* amorphous Si3N4 with 4.3 NH2 and 4.3 NH per nm², pentakis(dimethylamido)tantalum adsorbed, 1.16 nm² cell, gas at 10 Pa: transition-state theory on optB88-vdW//r2SCAN+rVV10 (remark: not checked against measurements; one patch of a glass that a learned potential made; the slab has a lower form) log10 of the equilibrium fractional coverage by the intact molecule, ignoring reactions (250 °C) -3.7
* bare TiN(100) slab, bis(ethylbenzene)molybdenum adsorbed on a full inhibitor layer of butanal (bound by butanal → C4H7O* + ½ H2; 5.6 per nm²), 1.78 nm² cell, gas at 10 Pa: transition-state theory on rev-vdW-DF2//r2SCAN+rVV10 (remark: not checked against measurements; its electronic state is in doubt; with estimated vibrations) log10 of the equilibrium fractional coverage by the intact molecule, ignoring reactions (250 °C) -9.9